* a-SiO2 surface with OH coverage of 4.1 nm⁻², etch step (*O)2SiCl2 + HF(g) → (*O)SiCl2F + *OH (HF breaking the Si-O back bond; once the site has reacted with 1 HCl), Si site with initial bond lengths Si-O 1.60, 1.61 Å and Si-Cl 2.02, 2.04 Å, breaking the 1.61 Å bond, 1.45 nm² cell: transition-state theory on r2SCAN+rVV10 (remark: this method missed its lab check on barriers; one patch of a glass that a learned potential made; one site of one small amorphous model; the surface is metastable, as it has a lower form) log10 of the elementary-step rate per free surface site in s⁻¹ from the gas at p = 1 Torr and T = 250 °C -4.5, log10 of the elementary-step rate per free surface site in s⁻¹ from the gas at p = 1 Torr and T = 600 °C -1.8, log₁₀[k(25 °C)/s⁻¹] for reaction from the adsorbed complex -10.7, log₁₀[k(250 °C)/s⁻¹] for reaction from the adsorbed complex -0.9, log₁₀[k(600 °C)/s⁻¹] for reaction from the adsorbed complex 4.3
* β-Si3N4(0001) with 6.0 NH2 and 6.0 NH per nm², reaction N-SiH2(NHtBu)* + NH3 → N-SiH2(NH2)* + tBuNH2 (co-reactant's ligand exchange; following N-H* + SiH2(NHtBu)2 → N-SiH2(NHtBu)* + tBuNH2; the grafted Si is bonded to one NH of the surface), 1.50 nm² cell: transition-state theory on ωB97M-V//r2SCAN+rVV10 with a CCSD(T) cluster correction (remark: r2SCAN+rVV10 missed its lab check on barriers) common logarithm of the barrier-crossing frequency per free site, in s⁻¹, from the gas at 1 Torr and 100 °C -14.7, common logarithm of the barrier-crossing frequency per free site, in s⁻¹, from the gas at 1 Torr and 200 °C -11.2, common logarithm of the barrier-crossing frequency per free site, in s⁻¹, from the gas at 1 Torr and 300 °C -9.0, common logarithm of the barrier-crossing frequency per free site, in s⁻¹, from the gas at 1 Torr and 400 °C -7.4, lg(k/s⁻¹), adsorbed state → TS, at 100 °C -8.9, lg(k/s⁻¹), adsorbed state → TS, at 200 °C -4.6
* clean Ge(001)-2×1, strained by −1.5% in its plane, reaction SiH2Cl2(g) → SiHCl2* + H* (dissociative adsorption) at the two atoms of one dimer (bare Ge and bare Ge), 2.48 nm² cell: transition-state theory on r2SCAN+rVV10 (remark: this method missed its lab check on barriers) common logarithm of the barrier-crossing frequency per free site, in s⁻¹, from the gas at 1 Torr and 300 °C 0.0, common logarithm of the barrier-crossing frequency per free site, in s⁻¹, from the gas at 1 Torr and 400 °C 0.2, common logarithm of the barrier-crossing frequency per free site, in s⁻¹, from the gas at 1 Torr and 500 °C 0.3, lg(k/s⁻¹), adsorbed state → TS, at 300 °C 7.3, lg(k/s⁻¹), adsorbed state → TS, at 400 °C 7.9, lg(k/s⁻¹), adsorbed state → TS, at 500 °C 8.4
* amorphous Al2O3 with 7.2×10¹⁴ F atoms/cm², ligand transfer F* + SiCl4 → Cl* + SiFCl3, which hands Cl to a top Al atom (originally bonded to 2 O and 2 F), A = 1.11 nm² per surface cell: transition-state theory on HSE06-D3(BJ)//r2SCAN+rVV10 (remark: r2SCAN+rVV10 missed its lab check on barriers; one patch of a glass that a learned potential made; the surface is metastable, as it has a lower form) log10 of the gas-surface reaction rate per open site in s⁻¹ at 1 Torr and 150 °C, gas phase as the initial state -0.7, log10 of the gas-surface reaction rate per open site in s⁻¹ at 1 Torr and 250 °C, gas phase as the initial state -0.4, log10 of the gas-surface reaction rate per open site in s⁻¹ at 1 Torr and 350 °C, gas phase as the initial state -0.1, log10 of the rate coefficient in s⁻¹ for crossing the activation barrier from the adsorbed state, 150 °C 3.0, log10 of the rate coefficient in s⁻¹ for crossing the activation barrier from the adsorbed state, 250 °C 4.7, log10 of the rate coefficient in s⁻¹ for crossing the activation barrier from the adsorbed state, 350 °C 5.8
* amorphous AlF3, ligand transfer F* + Al(CH3)3 → CH3* + AlF(CH3)2, which hands CH3 to a top Al atom (originally bonded to 5 F), 1.39 nm² cell: transition-state theory on ωB97M-V//r2SCAN+rVV10 (remark: r2SCAN+rVV10 missed its lab check on barriers; a higher saddle may lie on the way; one site of one small amorphous model; the products lie above the transition state) log10 of the gas-surface reaction rate per open site in s⁻¹ at 1 Torr and 350 °C, gas phase as the initial state 4.4, log10 of the rate coefficient in s⁻¹ for crossing the activation barrier from the adsorbed state, 150 °C 11.9, log10 of the rate coefficient in s⁻¹ for crossing the activation barrier from the adsorbed state, 250 °C 12.0, log10 of the rate coefficient in s⁻¹ for crossing the activation barrier from the adsorbed state, 350 °C 12.2
* Si(111), with one H on each top Si atom, etch step Br2(g) → Br (on a further H) + Br (on a further Si), with the surface's Si-Si and Si-H parted, which frees HBr (the first reaction of Br2 near the Si-Si back bond of (*Si)2SiBr2; once the site has reacted with 1 HBr), 1.15 nm² cell: transition-state theory on rev-vdW-DF2//r2SCAN+rVV10 (remark: r2SCAN+rVV10 missed its lab check on barriers; another bond may react more easily) log10 of the gas-surface reaction rate per open site in s⁻¹ at 1 Torr and 25 °C, gas phase as the initial state -4.1, log10 of the gas-surface reaction rate per open site in s⁻¹ at 1 Torr and 250 °C, gas phase as the initial state -1.6, log10 of the gas-surface reaction rate per open site in s⁻¹ at 1 Torr and 600 °C, gas phase as the initial state -0.1, log10 of the rate coefficient in s⁻¹ for crossing the activation barrier from the adsorbed state, 25 °C -0.1, log10 of the rate coefficient in s⁻¹ for crossing the activation barrier from the adsorbed state, 250 °C 5.1, log10 of the rate coefficient in s⁻¹ for crossing the activation barrier from the adsorbed state, 600 °C 7.9
* fluorinated monoclinic HfO2(-111), with 18.3 F per nm², ligand transfer F* + NbCl5 → Cl* + NbFCl4, which hands Cl to a top Hf atom (originally bonded to 5 F and 3 O), 1.31 nm² cell: transition-state theory on r2SCAN+rVV10 (remark: this method missed its lab check on barriers; a higher saddle may lie on the way; the products lie above the transition state; the starting site has a lower form; the surface is metastable, as it has a lower form) log10 of the gas-surface reaction rate per open site in s⁻¹ at 1 Torr and 150 °C, gas phase as the initial state -0.4, log10 of the gas-surface reaction rate per open site in s⁻¹ at 1 Torr and 250 °C, gas phase as the initial state -0.5, log10 of the gas-surface reaction rate per open site in s⁻¹ at 1 Torr and 350 °C, gas phase as the initial state -0.5, log10 of the rate coefficient in s⁻¹ for crossing the activation barrier from the adsorbed state, 150 °C 3.6, log10 of the rate coefficient in s⁻¹ for crossing the activation barrier from the adsorbed state, 250 °C 5.2, log10 of the rate coefficient in s⁻¹ for crossing the activation barrier from the adsorbed state, 350 °C 6.3
* Si0.5Ge0.5(100)-(2×1) slab with every dimer atom bonded to a single F, etch step F2(g) → F (on a further Si and a further Ge) + F (on its neighbour Ge), with the surface's Si-Ge parted (the first reaction of F2 near the Ge-Ge back bond of (*Ge)2(*SiF)GeF), A = 1.22 nm² per surface cell: transition-state theory on rev-vdW-DF2//r2SCAN+rVV10 (remark: r2SCAN+rVV10 missed its lab check on barriers; another bond may react more easily; one random arrangement of the alloy) log10 of the gas-surface reaction rate per open site in s⁻¹ at 1 Torr and 250 °C, gas phase as the initial state 4.4, log10 of the gas-surface reaction rate per open site in s⁻¹ at 1 Torr and 600 °C, gas phase as the initial state 4.0